Computed values

[r²SCAN+U] NiAs2O4 (P42/mbc): bulk modulus = 72 GPa
[DFT (r2SCAN)] orthorhombic NbLi3O4 (Pmn21, no. 31): bulk modulus = 63 GPa
[DFT (r2SCAN)] hexagonal Nb4As3Se (P-6m2, no. 187): bulk modulus = 166 GPa
[DFT (r2SCAN)] cubic Be5Ir (F-43m, no. 216): bulk modulus = 183 GPa